DFT results

the (001) Tc₂TiSe surface in No. 129 was studied in r²SCAN, where its electron work function equals 4.42 eV.
The (110) face of NRuSc<sub>3</sub> in No. 221 was studied in r²SCAN, where its electron work function equals 3.08 eV.
The (001) surface of Co2B in I4/mcm was studied in r²SCAN, where its electron work function equals 5.15 eV.
The (111) face of Mg<sub>3</sub>NSi in No. 221 was studied in GGA-PBEsol, where its electron work function equals 4.24 eV.
Within r²SCAN, the (11-23) face of ReTi<sub>2</sub>Zr<sub>6</sub> in No. 148 is found to have an electron work function of 3.55 eV.
Within r²SCAN, the (112) surface of Ta5GaSn2 in I4/mcm is found to have an electron work function of 4.04 eV.
The (103) face of CaCu<sub>2</sub>Ga<sub>8</sub> in No. 139 was studied in r²SCAN, where its electron work function equals 3.95 eV.
The (11-20) face of Ga<sub>3</sub>MnNi<sub>4</sub> in No. 166 was studied in r²SCAN, where its electron work function equals 4.77 eV.
Within r²SCAN, the (201) face of HfNiTa in No. 127 (spin-paired calculation) is found to have an electron work function of 3.99 eV.
The (001) surface of Sm3Bi4 in P4/nmm was studied in r2SCAN+rVV10, where its electron work function equals 4.24 eV.
Within r²SCAN, the (21-34) face of O<sub>12</sub>TaY<sub>6</sub> in No. 148 is found to have an electron work function of 5.35 eV.
Within r²SCAN, the (301) face of Cr<sub>2</sub>Zr in No. 141 is found to have an electron work function of 3.56 eV.
The (100) face of cubic perovskite NbO<sub>3</sub>Sr was studied in r²SCAN, where its electron work function equals 2.50 eV.
The (100) surface of HfTaC2 in I41/amd was studied in r²SCAN, where its electron work function equals 3.28 eV.
The (110) face of GeMoRu in No. 216 was studied in r²SCAN, where its electron work function equals 4.41 eV.
Within GGA-PBEsol, the (107) face of Cs<sub>2</sub>K<sub>3</sub>O in No. 71 is found to have an electron work function of 2.02 eV.
The (101) face of CHfZr in No. 12 was studied in r²SCAN, where its electron work function equals 3.62 eV.
The (10-11) face of hexagonal NV<sub>2</sub> was studied in r²SCAN, where its electron work function equals 3.38 eV.
The (110) surface of Fe2Zn in Immm was studied in r²SCAN, where its electron work function equals 4.86 eV.
The (114) face of Al<sub>4</sub>CuLu in No. 139 was studied in r²SCAN, where its electron work function equals 4.07 eV.
The (001) face of NbP<sub>5</sub>Sc<sub>4</sub> in No. 139 was studied in r²SCAN, where its electron work function equals 4.18 eV.
Within r2SCAN+rVV10, the (0001) face of Te<sub>3</sub>Zr<sub>2</sub> in No. 148 is found to have an electron work function of 3.51 eV.
The (112) face of AlCaSi in No. 62 was studied in r²SCAN, where its electron work function equals 3.63 eV.
Within r²SCAN, the (210) face of InRh<sub>2</sub>Sc in No. 225 is found to have an electron work function of 3.83 eV.